Calculated properties

Compound  Space group  System  Method  Remark  Result
rhombohedral NaLiTaNbO6  No. 146  -  r2SCAN+rVV10  doubtful  harmonic average of the effective mass of holes over crystal directions 2.215 m_e
monoclinic Ba2Bi2O2Se3  No. 12  -  DFT-PBEsol  doubtful  harmonic average of the effective mass of holes over crystal directions 0.568 m_e
orthorhombic KRb3Hg2O4  No. 38  -  DFT-PBE  doubtful  harmonic average of the effective mass of holes over crystal directions 2.607 m_e
orthorhombic LaLuO2Cl2  No. 74  -  RPBE  doubtful  harmonic average of the effective mass of holes over crystal directions 1.724 m_e
monoclinic HfZrSiGeO8  No. 3  -  DFT (LDA)  doubtful  harmonic average of the effective mass of holes over crystal directions 7.779 m_e
Hf2SnS6  -  2D sheet  DFT-PBE  -  harmonic average of the effective mass of holes over crystal directions 0.372 m_e
monoclinic ordered ThSe0.5S2.5  No. 6  2D sheet, 1L  r2SCAN+rVV10  -  harmonic average of the effective mass of holes over crystal directions 0.712 m_e
BiSbS2I2  Pmn21  sheet, 1 layer  PBE+D3  doubtful  harmonic average of the effective mass of holes over crystal directions 0.908 m_e
triclinic Sn3GeSi8  No. 1  -  DFT-r2SCAN  -  harmonic average of the effective mass of holes over crystal directions 0.162 m_e
monoclinic MgCdZnO3  No. 12  -  DFT-PBEsol  doubtful  harmonic average of the effective mass of holes over crystal directions 1.469 m_e
rhombohedral CdInAlO4  No. 160  -  DFT-PBEsol  -  harmonic average of the effective mass of holes over crystal directions 2.666 m_e
triclinic Sc2TaNbO8  No. 1  -  DFT-PBEsol  -  harmonic average of the effective mass of holes over crystal directions 3.719 m_e; ΔH_mix relative to ScTaO4 (Pc) and ScNbO4 (Pc) 0.472 meV per atom
Ge2NBr  Pmn21  -  DFT-r2SCAN  doubtful  harmonic average of the effective mass of holes over crystal directions 0.995 m_e
Li2NbBiO6  R-3  -  DFT-PBEsol  -  harmonic average of the effective mass of holes over crystal directions 2.014 m_e; GH 77.53 GPa; Hill-averaged Young's modulus 193.4 GPa; elastic stiffness constant C11 228.1 GPa; elastic stiffness constant C12 56.10 GPa
cubic Na2TaNbO6  No. 225  -  DFT-PBEsol  doubtful  harmonic average of the effective mass of holes over crystal directions 1.617 m_e
WSSe  P-3m1  sheet, 2 layers  DFT (LDA)  -  harmonic average of the effective mass of holes over crystal directions 1.270 m_e
monoclinic Bi2Sb2S3Te3  No. 12  2D sheet, 1L  revTPSS  -  harmonic average of the effective mass of holes over crystal directions 0.750 m_e
monoclinic Mg2HfGeO6  No. 8  -  DFT-PBE  doubtful  harmonic average of the effective mass of holes over crystal directions 3.402 m_e
monoclinic Bi3SbTe6  No. 8  2D sheet, 3L  r2SCAN+D4  -  harmonic average of the effective mass of holes over crystal directions 0.455 m_e
AlGa5As6  Cm  -  DFT-r2SCAN  -  harmonic average of the effective mass of holes over crystal directions 0.116 m_e
monoclinic LiPSe2  No. 9  -  PW91  -  harmonic average of the effective mass of holes over crystal directions 0.549 m_e
V2MnCoSb2  R3m  -  DFT-r2SCAN  -  harmonic average of the effective mass of holes over crystal directions 0.725 m_e
InGaSe2  P63mc  sheet, 2 layers  optB88-vdW  doubtful  harmonic average of the effective mass of holes over crystal directions 1.893 m_e
monoclinic ordered InSe0.75S0.25  No. 4  -  DFT-PBEsol  -  harmonic average of the effective mass of holes over crystal directions 0.251 m_e; ΔH_mix relative to InS (Pnnm) and InSe (Pnnm) 3.747 meV per atom